Simulation summary

Ag segregated to the Σ3 (111)[1-10] symmetric tilt GB in body-centred cubic Mo, substituting for Mo, 2.91 solute atoms per nm² / PBEsol + Landauer transport (remark: the same calculation in r2SCAN missed its lab check on pure metals' clean boundaries; may not be converged) / specific resistance added to the clean boundary's: 0.191 fΩ m² / specific resistance: 0.963 fΩ m² / mean electron reflection probability: 54.7 % / Landauer conductance per area: 0.5675 ×10¹⁵ S/m²
interstitially dissolved carbon at the asymmetric 64° boundary between (8 -9 1 12) and (3 2 -5 -18) facing planes in hcp ruthenium, site ranked 32 of 106 from the most stable by a learned potential, 0.8 solute atoms per nm² / PBEsol + Landauer transport (remark: the same calculation in r2SCAN missed its lab check on pure metals' clean boundaries) / specific resistance added to the clean boundary's: 0.022 fΩ m² / specific resistance: 0.713 fΩ m² / mean electron reflection probability (incident from the (8 -9 1 12) grain): 54.1 % / mean electron reflection probability (incident from the (3 2 -5 -18) grain): 56.0 % / Landauer conductance per area: 0.7719 ×10¹⁵ S/m²
Cu at the Σ3 (112)[1-10] symmetric tilt grain boundary in fcc Ir, substituting for Ir, 2.76 solute atoms per nm² / PBEsol + Landauer transport (remark: the same calculation in r2SCAN missed its lab check on pure metals' clean boundaries; may not be converged) / specific resistance added to the clean boundary's: 0.161 fΩ m² / specific resistance: 0.724 fΩ m² / mean electron reflection probability: 59.3 % / Landauer conductance per area: 0.8188 ×10¹⁵ S/m²
Si on the Ni site at the (111) twin boundary in MnP-type NiSi, 2.63 solute atoms per nm² / PBEsol + Landauer transport (remark: the same calculation in r2SCAN missed its lab check on pure metals' clean boundaries; may not be converged) / specific resistance added to the clean boundary's: 0.16 fΩ m² / specific resistance: 1.63 fΩ m² / mean electron reflection probability: 50.4 % / Landauer conductance per area: 0.3083 ×10¹⁵ S/m²
fcc Cu Σ9 (221)[1-10] symmetrical tilt grain boundary containing O, interstitial, 5.21 solute atoms per nm² / PBEsol + Landauer transport (remark: the same calculation in r2SCAN missed its lab check on pure metals' clean boundaries) / specific resistance added to the clean boundary's: 0.544 fΩ m² / specific resistance: 0.790 fΩ m² / mean electron reflection probability: 47.4 % / Landauer conductance per area: 0.6001 ×10¹⁵ S/m²
interstitially F-doped Σ9 (221)[1-10] STGB in NiAl (structure type CsCl), 1.35 solute atoms per nm² / r2SCAN + Landauer transport (remark: this method missed its lab check on pure metals' clean boundaries; a lower structure may exist; may not be converged) / specific resistance added to the clean boundary's: 0.12 fΩ m² / specific resistance: 1.23 fΩ m² / mean electron reflection probability: 56.6 % / Landauer conductance per area: 0.4601 ×10¹⁵ S/m²
interstitially C-doped Σ9 (221)[1-10] STGB in RuAl (structure type CsCl), 1.25 solute atoms per nm² / r2SCAN + Landauer transport (remark: this method missed its lab check on pure metals' clean boundaries; may not be converged) / specific resistance added to the clean boundary's: 0.213 fΩ m² / specific resistance: 1.06 fΩ m² / mean electron reflection probability: 59.4 % / Landauer conductance per area: 0.5589 ×10¹⁵ S/m²
O-decorated Σ7(321)/[-111] STGB in fcc-Rh, interstitial, 1.23 solute atoms per nm² / LAK + Landauer transport (remark: the same calculation in r2SCAN missed its lab check on pure metals' clean boundaries; may not be converged) / specific resistance added to the clean boundary's: -0.020 fΩ m² / specific resistance: 0.474 fΩ m² / mean electron reflection probability: 52.5 % / Landauer conductance per area: 1.107 ×10¹⁵ S/m²
Si substituting for Mo at the (112)[1-10] symmetric tilt grain boundary in C11b MoSi2, 4.89 solute atoms per nm² / PBEsol + Landauer transport (remark: the same calculation in r2SCAN missed its lab check on pure metals' clean boundaries; may not be converged; sensitive to the cell, as the crystal has few channels) / specific resistance added to the clean boundary's: -5.7 fΩ m² / specific resistance: 7.96 fΩ m² / mean electron reflection probability: 53.5 % / Landauer conductance per area: 0.06720 ×10¹⁵ S/m²